Formula, Symmetry, System, Functional, Result
Sn4As3, R-3m, +2.4% uniaxial strain along [1-100], optB88-vdW, energy relative to the unstrained structure 3.547 meV/atom; applied uniaxial stress (σ > 0 for tension) 1.591 GPa
lanthanum yttrium oxide, "P3m1, No. 156", +3% isotropic strain within the (0001) plane, vdW-DF-cx, lowest ω_opt(Γ) (< 0 if imaginary) 125.5 1/cm